1. Ga2AlIn3P3Sb3 in P31m, No. 157, lattice parameters set to In3AlGa2As3Sb3 values: r²SCAN mean nearest-neighbour (NN) spacing 2.530 Å, average distance from the P site to its 4 nearest neighbors 2.579 Å
2. InGaSSe, sheet: LDA ionization potential 5.7 eV